Computed values

crystal	symmetry	theory	frequency of the lowest Γ-point optical mode (negative values denote imaginary frequencies) [cm⁻¹]
tetragonal LaSH	P4/nmm	PET-OMat-S (machine-learned potential)	95.82
monoclinic K5Cl3Br2	C2/m	GGA-PBE	52.11
orthorhombic CsRbO2	Imm2	SevenNet-0 (machine-learned potential)	75.66
rhombohedral Al2CS	R3m	PET-OMAD-S (machine-learned potential)	147.1